DFT results

With PBEsol, we obtain for neutral V_P in B4N3P (Amm2, No. 38) (64-atom host supercell, chemical potentials taken from the elemental phases) an energy of formation of 1.0 eV.
Calculations on a neutral Cl vacancy in a sheet of CdCl2 (36-atom cell) with HSE06 (remark: doubtful) yield an ionization potential of 5.9 eV.
Calculations on Cl_Se (6-fold site) in rhombohedral Bi2Se3 (1-in-21 replacement) with LDA (remark: doubtful: it includes the strain energy of another functional's geometry) yield a substitutional energy of -0.5 eV.
Calculations on the (1 1 0) surface plane of CNNbTi (C2/m, No. 12) (film thickness 7.8 Å) with vdW-DF3-opt1 yield a WF of 3.5 eV.
With MS-PBEl, we obtain for the (10-11) surface plane of AgPt (R-3m, No. 166) (film thickness 9.6 Å) an average DOS within approximately ±0.2 eV of the Fermi level of 0.737 states/eV per atom.
With PBEsol, we obtain for Br6Rb2Zr (Fm-3m, No. 225) an atomic volume of 33 Å³/atom.
Calculations on neutral V_K in BrF4K (I4/mcm, No. 140) (24-atom host supercell, chemical potentials taken from the elemental phases) with HSE06 (remark: doubtful: it includes the strain energy of another functional's geometry) yield an energy of formation of 7.0 eV.
Calculations on the (11-20) surface plane of C2CuGaNb4 (P-6m2, No. 187) (film thickness 4.7 Å) with HSE06 yield an average DOS within approximately ±0.2 eV of the Fermi level of 0.354 states/eV per atom.
With r²SCAN, we obtain for the (110) surface of MgPt5Zn4 (P4/mmm) (8.1 Å film) an average DOS within approximately ±0.2 eV of the Fermi level of 0.330 states/eV per atom.
With PBEsol, we obtain for As12Ru4Y (Im-3, No. 204) a heat of formation of -0.4 eV atom⁻¹.
With PBEsol, we obtain for the (11-20) surface plane of Ge5SSe3Te (R3m, No. 160) (film thickness 4.0 Å) an ionization potential of 4.8 eV.
Calculations on AgCd2GaO4 (I-42m, No. 121) with rMS-RPBEl (remark: doubtful: the average over energy may be far from the value at the Fermi level itself, and can even change the other way) yield an average DOS within approximately ±0.4 eV of the Fermi level of 0.255 states/eV per atom.